Calculated properties

1. NbNi in P4/mmm, No. 123: PBEsol (ρλ)_avg over directions 6.115 10⁻¹⁶ Ω m², ab-plane ρ × λ 6.011 10⁻¹⁶ Ω m², product of resistivity and electron mean free path along the c direction 6.335 10⁻¹⁶ Ω m², Hill-averaged Poisson ratio 0.378, longitudinal wave velocity of the polycrystalline aggregate 5.579 km s⁻¹, S-wave velocity of the polycrystalline material 2.470 km s⁻¹